DFT results

r2SCAN and r2SCAN+rVV10 run on Cs3Er2Br9 (R-3c) finished: static dielectric constant = 7
r2SCAN+U and HSE06 run on Ca5Co2Sc2O12 (C2) finished: static dielectric constant = 14